Computed values

[DFT-PBEsol] orthorhombic ZrHfGe2O8 in Amm2, at the lattice parameters of HfZrTi2O8: computed direct band gap = 0.879 eV
[PET-MAD-S 1.6 (machine-learned potential)] hcp Cd in P63/mmc, +2.25% uniaxial strain along [11-20], other dimensions held: minimum optical phonon frequency ω_min at the Γ point (imaginary modes negative) = 29.41 1/cm
[DFT (r2SCAN)] monoclinic GeSi3O8 in C2, biaxially strained by -1.6% in the (001) plane: computed direct band gap = 5.575 eV
[PET-MAD-S 1.6 (machine-learned potential)] rhombohedral AlGa2In2As5 in R3m, +1.2% [11-20]/[1-100] shear strain: elastic strain energy = 0.413 meV atom⁻¹, shear stress σs = 0.432 GPa
[PET-OMat-S (machine-learned potential)] A15 GaV3: average volume per atom = 13.7 Å3/atom
[DFT-PBE] Zr2Se3S, free-standing 2D crystal: conduction-band effective mass = 0.36 m_0
[DFT (LDA)] zinc-blende SiGe in F-43m: average volume per atom = 20.9 Å3/atom
[r2SCAN+rVV10] orthorhombic Re3WO12 in Pmm2 (remark: doubtful): density of states within about 0.4 eV of the Fermi energy = 0.311 states/eV per atom
[DFT-PBEsol] rhombohedral MnCuS2 in R-3m: magnetic moment = 0.00 μB per atom
[WC] cubic PdCuAgSb in F-43m: minimum optical phonon frequency ω_min at the Γ point (imaginary modes negative) = 103.5 1/cm
[DFT (LDA)] orthorhombic HFeS2 in Pnnm: density of states within about 0.2 eV of the Fermi energy = 0.620 states/eV per atom, spin polarisation near the Fermi level = 14.24 %, largest atomic spin magnetic moment = 0.435 μB
[DFT-PBEsol] HfZrO4 in I41/a, +1.5% biaxial strain in the (001) plane: elastic strain energy = 8.505 meV atom⁻¹, mean in-plane stress σ∥ (positive = tensile) = 8.462 GPa